Computed values

Calculations on regular Al-O bonding site near the all-amorphous interface of Al2O3 on InGaZn4O7 (1.3 Å into the amorphous Al2O3 from interface 2, total charge 0, reaction: Al-O + H2 → Al-H + H-O) with HISS + transition-state theory with a kT/h prefactor (remark: one path at one site in one model; more than one step, with one saddle converged; not checked against measurements) yield a decadic logarithm of the forward rate constant in 1/s, corrected for zero-point energy, at 125 °C of -19.7, a decadic logarithm of the forward rate constant in 1/s, corrected for zero-point energy, at 400 °C of -6.1, a log10 of the ZPE-corrected reverse rate constant in s⁻¹ at 125 °C of 7.6 and a log10 of the ZPE-corrected reverse rate constant in s⁻¹ at 400 °C of 10.0. With r²SCAN+rVV10 + transition-state theory with a kT/h prefactor, we obtain for a Si dangling bond (backed by three Si, a model of the Pb1 centre) near the interface of (001) silicon with a Si4O5N2 overlayer (1.0 Å into the Si from interface 2, total charge 0, reaction: Si-H + HF → Si-F + H2) (remark: one path at one site in one model; not checked against measurements) a decadic logarithm of the forward rate constant in 1/s, corrected for zero-point energy, at 125 °C of -2.4, a decadic logarithm of the forward rate constant in 1/s, corrected for zero-point energy, at 400 °C of 4.1, a log10 of the ZPE-corrected reverse rate constant in s⁻¹ at 125 °C of -9.7 and a log10 of the ZPE-corrected reverse rate constant in s⁻¹ at 400 °C of -0.2. Calculations on a regular Si-Si bond near the interface of SiO2 on Si(001) (model 2) (1.9 Å into the Si from interface 1, total charge 0, reaction: Si-Si + H2O → Si-OH + H-Si) with HSE06 + transition-state theory with a kT/h prefactor (remark: one path at one site in one model; not checked against measurements) yield a decadic logarithm of the forward rate constant in 1/s, corrected for zero-point energy, at 125 °C of -7.7, a decadic logarithm of the forward rate constant in 1/s, corrected for zero-point energy, at 400 °C of 0.9, a log10 of the ZPE-corrected reverse rate constant in s⁻¹ at 125 °C of -14.5 and a log10 of the ZPE-corrected reverse rate constant in s⁻¹ at 400 °C of -3.1. With r²SCAN + transition-state theory with a kT/h prefactor, we obtain for an ordinary Si-Si bond close to the interface of SiO2 with Si0.75Ge0.25(001) coherently strained to Si (1.6 Å into the Si0.75Ge0.25 from interface 1, total charge 0, reaction: Si-Si + HF → Si-F + H-Si) (remark: one path at one site in one model; not checked against measurements) a decadic logarithm of the forward rate constant in 1/s, corrected for zero-point energy, at 125 °C of -10.0 and a decadic logarithm of the forward rate constant in 1/s, corrected for zero-point energy, at 400 °C of -0.4. Calculations on a •C≡C3 dangling-bond defect centered on a top-layer Si site near the SiO2/4H-SiC{0001} interface (model 4) (0.9 Å into the 4H-SiC from interface 1, the Si face, (0001), of 4H-SiC against SiO2, total charge 0, reaction: C• + H2S → C-SH + H) with HISS + transition-state theory with a kT/h prefactor (remark: one path at one site in one model; the released atom ends up bonded, not free; not checked against measurements) yield a decadic logarithm of the forward rate constant in 1/s, corrected for zero-point energy, at 125 °C of 2.1, a decadic logarithm of the forward rate constant in 1/s, corrected for zero-point energy, at 400 °C of 6.7, a log10 of the ZPE-corrected reverse rate constant in s⁻¹ at 125 °C of -16.8 and a log10 of the ZPE-corrected reverse rate constant in s⁻¹ at 400 °C of -4.5. With RPBE + transition-state theory with a kT/h prefactor, we obtain for a Ge dangling bond back-bonded to three O atoms near the GeO2/Ge(001) interface (3.7 Å into the amorphous GeO2 from interface 2, total charge 0, reaction: Ge• + H2 → Ge-H + H) (remark: one path at one site in one model; not checked against measurements) a decadic logarithm of the forward rate constant in 1/s, corrected for zero-point energy, at 125 °C of -5.6, a decadic logarithm of the forward rate constant in 1/s, corrected for zero-point energy, at 400 °C of 2.2, a log10 of the ZPE-corrected reverse rate constant in s⁻¹ at 125 °C of 10.8 and a log10 of the ZPE-corrected reverse rate constant in s⁻¹ at 400 °C of 11.9. With RPBE + transition-state theory with a kT/h prefactor, we obtain for a regular Si-O bond near the interface of monoclinic HfO2(001) on amorphous SiO2 (0.6 Å into the amorphous SiO2 from interface 1, total charge 0, reaction: Si-O + H2 → Si-H + H-O) (remark: one path at one site in one model; the bonds that change differ from those named; may include a change elsewhere in the stack; more than one step, with one saddle converged; not checked against measurements) a decadic logarithm of the forward rate constant in 1/s, corrected for zero-point energy, at 125 °C of -21.8, a decadic logarithm of the forward rate constant in 1/s, corrected for zero-point energy, at 400 °C of -7.4, a log10 of the ZPE-corrected reverse rate constant in s⁻¹ at 125 °C of 0.1 and a log10 of the ZPE-corrected reverse rate constant in s⁻¹ at 400 °C of 5.6. With HISS + transition-state theory with a kT/h prefactor, we obtain for normal O site near the interface of an amorphous SiO2 film on amorphous InGaZnO4 (model 2) (1.8 Å into the amorphous SiO2 from interface 2, total charge +1, reaction: O-H → H on another O, sought towards the channel's middle) (remark: one path at one site in one model; not checked against measurements) a decadic logarithm of the forward rate constant in 1/s, corrected for zero-point energy, at 125 °C of 2.5 and a decadic logarithm of the forward rate constant in 1/s, corrected for zero-point energy, at 400 °C of 7.0. Calculations on O vacancy in the vicinity of the a-In3GaZn2O8/a-Al2O3 interface (0.4 Å into the amorphous In3GaZn2O8 from interface 1, total charge +2, reaction: H in the O vacancy + H on a nearby anion → the vacancy + H2) with HISS + transition-state theory with a kT/h prefactor (remark: one path at one site in one model; not checked against measurements) yield a decadic logarithm of the forward rate constant in 1/s, corrected for zero-point energy, at 125 °C of -1.2, a decadic logarithm of the forward rate constant in 1/s, corrected for zero-point energy, at 400 °C of 4.8, a log10 of the ZPE-corrected reverse rate constant in s⁻¹ at 125 °C of 6.0 and a log10 of the ZPE-corrected reverse rate constant in s⁻¹ at 400 °C of 9.1. Calculations on a Si dangling bond (backed by two Si and one O) near the interface of HfO2/SiO2 on Si(001) (model 2) (0.5 Å into the Si from interface 1, the upper (001) face of Si against SiO2, total charge 0, reaction: Si• + H2 → Si-H + H) with r²SCAN+rVV10 + transition-state theory with a kT/h prefactor (remark: one path at one site in one model; the released atom ends up bonded, not free; the same calculation in HSE06 missed its lab check) yield a decadic logarithm of the forward rate constant in 1/s, corrected for zero-point energy, at 125 °C of 4.0, a decadic logarithm of the forward rate constant in 1/s, corrected for zero-point energy, at 400 °C of 7.8, a log10 of the ZPE-corrected reverse rate constant in s⁻¹ at 125 °C of -7.3 and a log10 of the ZPE-corrected reverse rate constant in s⁻¹ at 400 °C of 1.2. With HISS + transition-state theory with a kT/h prefactor, we obtain for an N dangling bond (backed by two Si and one Ga) near the interface of Si3N4 on the polar faces of GaN (1.1 Å into the amorphous Si3N4 from interface 1, the Ga face, (0001), of GaN against Si3N4, total charge 0, reaction: N-H + H′2 → N-H′ + HH′) (remark: one path at one site in one model; not checked against measurements) a decadic logarithm of the forward rate constant in 1/s, corrected for zero-point energy, at 125 °C of -25.8, a decadic logarithm of the forward rate constant in 1/s, corrected for zero-point energy, at 400 °C of -9.7, a log10 of the ZPE-corrected reverse rate constant in s⁻¹ at 125 °C of -25.8 and a log10 of the ZPE-corrected reverse rate constant in s⁻¹ at 400 °C of -9.7. With r²SCAN + transition-state theory with a kT/h prefactor, we obtain for an AsGaIn≡As• centre near the interface of Al2O3 on As-terminated In0.5Ga0.5As(001) (1.3 Å into the In0.5Ga0.5As from interface 1, the upper As-terminated (001) face of In0.5Ga0.5As against Al2O3, total charge +1, reaction: As-H + H on an anion → bare As + H2) (remark: one path at one site in one model; the reactants have a lower arrangement; a lower spin state wasn't relaxed; not checked against measurements) a decadic logarithm of the forward rate constant in 1/s, corrected for zero-point energy, at 125 °C of 6.0 and a decadic logarithm of the forward rate constant in 1/s, corrected for zero-point energy, at 400 °C of 9.0. With RPBE + transition-state theory with a kT/h prefactor, we obtain for regular Ga-O bonding site near the all-amorphous interface of HfO2 on InGaZnO4 (1.4 Å into the amorphous InGaZnO4 from interface 1, total charge 0, reaction: among the atoms of Ga-O + H2, a step that breaks Ga-H, Ga-H and O-H and forms Ga-H, Ga-H and O-H) (remark: one path at one site in one model; a more direct path may be much lower; not checked against measurements) a decadic logarithm of the forward rate constant in 1/s, corrected for zero-point energy, at 125 °C of 3.5, a decadic logarithm of the forward rate constant in 1/s, corrected for zero-point energy, at 400 °C of 7.6, a log10 of the ZPE-corrected reverse rate constant in s⁻¹ at 125 °C of -1.8 and a log10 of the ZPE-corrected reverse rate constant in s⁻¹ at 400 °C of 4.4. With r²SCAN + transition-state theory with a kT/h prefactor, we obtain for regular Hf-O bonding site near the all-amorphous interface of HfO2 on InGa3Zn2O8 (3.0 Å into the amorphous HfO2 from interface 1, total charge 0, reaction: Hf-O + H2 → Hf-H + H-O) (remark: one path at one site in one model; the reactants have a lower arrangement; not checked against measurements) a decadic logarithm of the forward rate constant in 1/s, corrected for zero-point energy, at 125 °C of 8.6 and a decadic logarithm of the forward rate constant in 1/s, corrected for zero-point energy, at 400 °C of 10.6. With r²SCAN + transition-state theory with a kT/h prefactor, we obtain for a Si dangling bond (backed by three Si) near the interface of Si2N2O on Si(001) (1.0 Å into the Si from interface 2, total charge 0, reaction: Si-H → H in one of that atom's back bonds) (remark: one path at one site in one model; the same calculation in HSE06 missed its lab check) a decadic logarithm of the forward rate constant in 1/s, corrected for zero-point energy, at 125 °C of -6.9, a decadic logarithm of the forward rate constant in 1/s, corrected for zero-point energy, at 400 °C of 1.4, a log10 of the ZPE-corrected reverse rate constant in s⁻¹ at 125 °C of 10.4 and a log10 of the ZPE-corrected reverse rate constant in s⁻¹ at 400 °C of 11.6.